Calculated properties

- Al(CH3CH(CH2)CH3)3/NiAl(100) (Al-terminated): rev-vdW-DF2 (remark: some starts fell apart, so it may be short-lived) zero-point energy change on adsorption -0.07 eV, net Bader charge on the adsorbate -0.56 e, work function change on adsorption (one adsorbate per 1.49 nm²) -0.43 eV, highest harmonic wavenumber of the adsorbate 3000 cm-1